r2SCAN+U run on CaCl2-type platinum(IV) oxide finished: formation energy = -0.7 eV atom⁻¹ [observed: PtO2 (phase not stated): formation enthalpy = -134 kJ/mol (298 K)]
r2SCAN meta-GGA run on monoclinic Cs3ScB2O6 [P21, no. 4], temperature: 300 finished: highest principal lattice thermal conductivity (LTC) at 300 K from an r2SCAN phonon BTE calculation = 0.65 W m-1 K-1, isotopically pure average lattice thermal conductivity at 300 K (r2SCAN, BTE) = 0.56 W m-1 K-1, r2SCAN BTE 4ph share of heat-carrying phonon scattering at T = 300 K = 17.2 %, Λ at κ_cum/κ_L = 0.5 (r2SCAN phonon BTE, 300 K) = 11.7 nm, lattice contribution to the thermal conductivity along a at 300 K (Boltzmann transport, r2SCAN functional) = 0.63 W m-1 K-1, b-axis lattice thermal conductivity at 300 K from the Boltzmann transport equation with r2SCAN = 0.65 W m-1 K-1
r2SCAN+rVV10 run on hexagonal GeSi2As3 [P63/mcm, no. 193] finished: shear modulus μ = 27 GPa, elastic modulus = 65 GPa
ensemble Monte Carlo (on r2SCAN's valleys corrected by HSE06) run on ordered chalcopyrite zinc tin phosphide, bands: hse06, direction: fastest, kelvin: 600, field: 100, length: 50 finished: electron peak velocity v_peak at 600 K = 0.54 10⁷ cm/s, electric field to reach 90% of the maximum electron drift velocity at 600 K = 7.1 kV/cm, electron drift velocity reduction from E_peak to 2E_peak (T = 600 K) = 11 %, electron drift velocity v_d (E = 100 kV/cm, T = 600 K) = 0.48 10⁷ cm/s, average electron energy at 100 kV/cm and 600 K = 0.383 eV, 600 K electron v_avg from x = 0 to 50 nm under an applied field of 100 kV/cm = 0.75 10⁷ cm/s
r2SCAN with the coupling to phonons run on hexagonal Nb4As3N [P63/mmc, no. 194], spin-orbit: if heavy finished: electronic heat capacity coefficient calculated with r2SCAN, after any correction for spin-orbit interaction = 8.31 mJ/(mol K²)
Boltzmann equation in r2SCAN run on tetragonal Mg3Pb2Sr2Tl2Ge4S16 [I-42d, no. 122], temperature: 300 finished: average lattice thermal conductivity at 300 K from the Boltzmann transport equation with r2SCAN = 0.42 W m-1 K-1, lowest principal lattice thermal conductivity at 300 K from the phonon Boltzmann equation with r2SCAN force constants = 0.36 W m-1 K-1, anisotropy factor κ_lat(max)/κ_lat(min) at T = 300 K from the BTE with the r2SCAN meta-GGA = 1.23, mean phonon Γ/ω (r2SCAN, 300 K) = 4.5 %, relative coherence contribution to the lattice thermal conductivity at 300 K (r2SCAN) = 60 %
r2SCAN meta-GGA run on BaMn2Ge2 [I4/mmm] finished: magnetization M = 0.0 Bohr magnetons per atom
DD-r2SCANH with spin-orbit coupling run on monoclinic hafnium carbodiimide (Hf(CN2)2) [C2/c, no. 15] finished: calculated electronic band gap = 4.3 eV
HSE06+D3 run on trigonal Cu4Ge2HI4Br [P-3m1, no. 164] finished: atomic volume = 25 A^3/atom
r2SCAN meta-GGA run on BaC6Te [R3c] finished: atomic volume = 20 A^3/atom
HSE06+MBD-FI (on r2SCAN+D4's structures) run on 2H-WS2 [P63/mmc], scheme: MBD-FI, parts: layers finished: HSE06+MBD-FI exfoliation energy = 18.6 meV Å⁻²
HSE06 hybrid DFT run on hexagonal CuRbSe [P-6m2, no. 187] finished: calculated direct gap E_g^dir = 1.37 eV